Calculated properties

S adsorbed on clean Si(100)-p(2×2) with tilted dimers, 0.8 atoms/nm², reaction H2S(g) → S(surface) + H2(g), lateral cell area of 1.18 nm²
functional: HSE06//r²SCAN+rVV10
remark: r2SCAN+rVV10 missed its lab check on metals
mean energy of reaction for building up this coverage from zero: -1.50 eV